{"compound": "Nb₃SeS₃", "space_group": "P6₃/m, No. 176", "method": "r2SCAN+rVV10", "atomic volume [A^3/atom]": 20}
{"compound": "LuBeAlO₄", "space_group": "Pnma, No. 62", "method": "r2SCAN", "volumetric mass density [g/cm^3]": 6.46, "decomposition energy ΔEd (compound minus competing phases) [meV atom⁻¹]": 31, "cohesive energy Ec [eV atom⁻¹]": 6.70}